DFT results

formula; space group; case; functional; remark; result
amorphous HfO2 film surface with an areal OH density of 6.7/nm²; -; imidazole adsorbed, 1.19 nm² cell; transition-state theory on ωB97M-V//r2SCAN+rVV10; "not checked against measurements; one patch of a glass that a learned potential made"; "Arrhenius activation energy of molecular desorption (250 °C) 1.51 eV; log10 of the rate constant of molecular desorption in s⁻¹ (150 °C) -0.3; log10 of the rate constant of molecular desorption in s⁻¹ (250 °C) 3.1; log10 of the rate constant of molecular desorption in s⁻¹ (350 °C) 5.4; log10 of the rate constant of molecular desorption in s⁻¹ (450 °C) 7.1"
freestanding (011)-oriented ZrO2 thin film 8 cation layers thick, cut from the ferroelectric orthorhombic Pca2_1 phase; -; polar axis c, with 3 H2O taken up on each face per 38 Å² cell; r2SCAN+rVV10; not checked against measurements; "effective coordination number in cation layer 1 (counted from the polarization's positive face) 6.5; effective coordination number in cation layer 2 (counted from the polarization's positive face) 6.8; effective coordination number in cation layer 3 (counted from the polarization's positive face) 6.5; effective coordination number in cation layer 4 (counted from the polarization's positive face) 6.4; effective coordination number in cation layer 5 (counted from the polarization's positive face) 6.4; effective coordination number in cation layer 6 (counted from the polarization's positive face) 6.5"
AlRh; Pm-3m, cubic; in shear on (112) along [-1-11], other stresses relaxed; r²SCAN; not checked against measurements; engineering shear strain at the peak stress 31.5 %
otherwise Cl-covered Si(001)-2×1; -; "reaction SiHCl(g) → SiHCl* (addition to dangling bonds; the Si atom bridges the two sites) at the two atoms of one dimer (bare Si and bare Si), 2.36 nm² cell"; r2SCAN+rVV10; not checked against measurements; reaction energy (from the separated reactants to the product) -3.43 eV
quartz (O2Si); P3221, trigonal; Si-site Bi (BiSi), net spin 0 μB at charge +1 and 1 μB at charge 0; DD-r2SCAN; such values missed their lab check; "relaxation energy (charge +1, from the geometry of charge 0) 1.70 eV; relaxation energy (charge 0, from the geometry of charge +1) 1.45 eV"
Ce-substituted Hf0.5Zr0.5O2 (monoclinic, P21/c) with a Ce cation fraction of 6.25%; -; clamped to the polar phase's (001) plane at 0% biaxial strain, in its own lowest orientation, one quasi-random Hf15Zr15Ce2O64 cell; r²SCAN; not checked against measurements; theoretical band gap (counting any defect levels) 2.49 eV
Si(OH)3-NHBH2 cluster model of SiBN at the second transition state of Si–N cleavage by HF(aq) with H3O⁺(aq); -; "3 further explicit waters, etchant at 1 mol/L, its parts already together, associative path; at this point: 2 H transfers"; ωB97M-V/SMD//B3LYP-D4; -; "Si-N Wiberg bond order (bond to the leaving group) 0.55; intrinsic atomic orbital charge on the central Si 1.92 e; intrinsic atomic orbital charge on the leaving N -0.93 e"
In-Ga-Zn oxide (amorphous, 1:3:6 metal atomic ratio); -; "O atom (bonded to 3 Zn; 3.04 Å from the defect) at interstitial H (charge -1; as a hydroxyl; nearest metals Ga at 2.3 Å, Zn at 2.4 Å, Zn at 2.7 Å, Zn at 2.8 Å and In at 3.0 Å)"; LAK on r2SCAN geometries; "such values missed their lab check; a learned potential made the glass; metals trap two of the electrons, and in HSE06 such forms are almost never as stable as charge +1"; quadrupole coupling C_Q of ¹⁷O 4.52 MHz